A two-dimensional crystal of monoclinic SnPtS2Se2 (C2/m, No. 12) (1 layer) was studied in PET-MAD-S 1.6+D3(BJ) (machine-learned potential), where its energy of cleavage equals 0.33 J/m2.
Within rev-vdW-DF2, a two-dimensional crystal of 3R-niobium(IV) sulfide (2 layers) is found to have an energy of cleavage of 0.46 J/m2.